Calculated properties

monoclinic AgGaTe3Zn in Cm, vacancy on the Zn sublattice, at the allowed chemical potentials that minimize its formation energy / r²SCAN+rVV10 with HSE06 band edges (remark: further charges may be stable) / midgap formation energy: 0.17 eV
monoclinic As3SbSi2Zn2 in C2, Si-on-Zn antisite defect, at the allowed chemical potentials that minimize its formation energy / r²SCAN with HSE06 band edges (remark: further charges may be stable) / midgap formation energy: 1.81 eV
ilmenite-type MgO3Sn, vacancy on the Mg sublattice, at the allowed chemical potentials that minimize its formation energy / r²SCAN with HSE06 band edges / midgap formation energy: 3.99 eV
orthorhombic H10Mg3Rb4 in Cmce, native Mg interstitial, host decomposition products as atomic reservoirs / r²SCAN with HSE06 band edges (remark: further charges may be stable) / midgap formation energy: 1.47 eV